First-principles data

We ran r²SCAN on Ta-site Y in Ta2O5 in Pmmn (doped with 12.5% yttrium) (remark: doubtful: the moment doesn't fit the electron count, so bands are partly filled on this k-mesh) and found that its calculated widest gap near the Fermi level is 1.704 eV and its calculated gap between filled and empty levels is 0.000 eV. In experiments on undoped Ta2O5 (phase not stated), the band gap is 4.2 eV (300 K).